Calculated properties

| formula | system | method | remark | result |
|---|---|---|---|---|
| non-crystalline AlOF | top Al atom (originally bonded to 4 F and 2 O) carrying 1 Me2amd (the surface has 1 F fewer; Me2amd = N,N'-dimethylacetamidinate), after surface restructuring, in a cell of 1.39 nm² | r2SCAN+rVV10 | one site of one small amorphous model | net Bader charge on the Al atom 2.61 e; Q_Bader(ligands, total) -0.76 e; outward displacement of the Al atom 0.07 Å; shortest bond length between the Al atom and the surface 1.80 Å; Nb(Al–surface), remaining 5 |
| interstitial-type H defect near the boundary of non-crystalline HfO2 on non-crystalline InGaZn4O7 | amorphous InGaZn4O7 layer, 6.4 Å away from interface 2, bonded to 1 oxygen when the charge is +1 and to 1 gallium when it is -1 | HISS | one site in one model; one charge is only metastable; the glass itself may hold the carrier; the same calculation in HSE06 missed its lab check | trap energy ET − EV for the +1/-1 transition, with respect to the a-InGaZn4O7 valence band 4.13 eV |
| the reaction NbCp(CO)3* → NbCp(CO)2* + CO* on Si-terminated NbSi2(10-12) | - | harmonic transition-state theory on r2SCAN+rVV10//rev-vdW-DF2 | the same calculation in rev-vdW-DF2 missed its lab check on barriers; the barrier may be too low, as DFT didn't follow the whole path; the barrier may be far too high, as the path may not begin at the reactant's lowest pose; an earlier saddle may be higher | log10(k_rev/s⁻¹) at 300 °C, per site at unit coverages 3.2 |
| organosilicate glass (SiCOH) with 25% of its bridges as Si-CH2-Si (Si32C16O48H32 model) | one He atom, at rest in the lowest-energy site of one cell, centered 3.18 Å from the nearest atom of the pristine glass, shortest contact He–O 3.17 Å | r2SCAN+rVV10 | the glass is a bond-switching model | net Bader charge of the helium atom 0.00 e; maximum displacement magnitude among the glass matrix atoms 0.02 Å; strain energy E_strain of the host glass 0.00 eV |